Calculated properties

- bare W(110), reaction Hf(MeCp)2Me2 → HfC13H15* + H* + H* + CH3* (in which further bonds part too; Hf(MeCp)2Me2 = dimethylbis(methylcyclopentadienyl)hafnium), 1.13 nm² cell: RPBE//r2SCAN+rVV10 (remark: r2SCAN+rVV10 missed its lab check on barriers; a higher saddle may lie on the way; crowded by its periodic images; other bonds change too; the adsorbed molecule has a nearly broken bond) activation barrier (from the adsorbed state) 0.19 eV